Task: estimate the r2SCAN+D3(BJ) result for monoclinic dibromogermane (space group C2/c, #15).
Answer: electron band mass 0.61 mₑ

Task: estimate the DFT (r2SCAN) result for V2WO8 (space group Cmm2) (-0.5% biaxial strain in the (001) plane).
Answer: electron band mass 0.83 mₑ

Q: What does hybrid DFT (HSE06) give for Tl2AgRhCl6 (space group Fm-3m)?
A: The electron band mass is 0.42 mₑ.

Q: What does DFT-PBEsol give for monoclinic C₄H₇BrINTe₂ (space group Cc, #9) (uniaxial strain ∥ [001]: +1%)?
A: The electron band mass is 1.96 mₑ.

Task: estimate the rev-vdW-DF2 result for hexagonal ZnAt₂ (space group P6₃mc, #186) (remark: doubtful).
Answer: electron band mass 0.31 mₑ

Task: estimate the DFT-PBEsol result for orthorhombic PbTi₂SnO₆ (space group Amm2, #38) (remark: doubtful).
Answer: electron band mass 1.09 mₑ

Q: What does TASK give for AlGa3N4 (space group Amm2)?
A: The electron band mass is 0.25 mₑ.

Task: estimate the DFT (LDA) result for monoclinic AgMgInTe₃ (space group Cm, #8).
Answer: electron band mass 0.07 mₑ